Simulation summary

amorphous Zr41Si11N48 with one Zr atom replaced by Be, site average | RPBE on r²SCAN geometries (remark: not checked against measurements; a learned potential made the glass; other atoms move most in some hops; some hops don't start from their lowest state; sites were chosen for an easy hop of the host's atom) | barrier to jump into a neighbouring Zr vacancy 0.77 eV